Calculated properties

SnGeBi4Se8, Pb substituting for Bi (site 3 of 4) in a sheet, 12.5% Pb / DFT (PBEsol) (remark: doubtful: the moment doesn't fit the electron count, so bands are partly filled on this k-mesh) / net spin magnetic moment per cell 0.781 μB / max. atomic spin moment ms 0.076 μB
gallium(III) nitride, neutral V_Ga center, 36-atom supercell / DFT-LDA (remark: doubtful: the moment doesn't fit the electron count, so bands are partly filled on this k-mesh) / net spin magnetic moment per cell 2.859 μB / max. atomic spin moment ms 0.234 μB